DFT results

With HSE06, we obtain for the oxygen-indium pair (O_i–In_Ga) in β-Ga2O3 in C2/m (most favourable atomic arrangement for each defect charge) (remark: the pair may not be bound; not checked against measurements) a (0/−2) CTL above the VBM of 3.07 eV, a rate of change with pressure of ET − EV for the (0/-2) level of -2 meV/GPa and a pressure derivative of the (0/-2) level depth below the conduction-band minimum of 48 meV/GPa.
Calculations on a single F-for-O substitution in an amorphous InGaZnO4 model obtained by cooling at 270 K ps⁻¹ (on the oxygen site formerly bound to gallium at 1.88 and 2.22 Å and to indium at 2.18 and 2.30 Å, Fermi energy at the conduction band edge, with respect to ½F2 and ½O2) with HISS (remark: a learned potential made the glass; not checked against measurements; one site in one model; may include the glass's own relaxation; includes a lasting rearrangement of the glass) yield a formation energy at charge -1 of -0.94 eV.
Calculations on the first intermediate for Si-N bond breaking with aqueous OH⁻ as the etching species (SiCN represented by the SiF3-NHSi(CH3)3 cluster) (3 further explicit waters, etchant at 1 mol/L, associative path; at this point: adduct) with ωB97M-V/SMD//B3LYP-D4 yield a WBI of the Si–N bond to the leaving group of 0.75, a net atomic charge of the silicon centre from intrinsic atomic orbitals of 1.94 e, a charge of the departing N atom in the intrinsic atomic orbital basis of -1.17 e and a Si–O Wiberg index for the newly created bond of 0.68.
With PBEsol ΔSCF on r²SCAN+rVV10 geometries, we obtain for a Si atom (bonded to 2 N and 2 C) of intact adsorbed SiMe2(NMe2)2 on pristine Pt(111) (adsorbed at a surface density of 0.94 × 10¹⁴ per cm²) (remark: its lab check passed, but had no case like this) a Si 2p3/2 core-level binding energy (CLBE, Fermi-level reference, aligned to one measured peak) of 101.49 eV.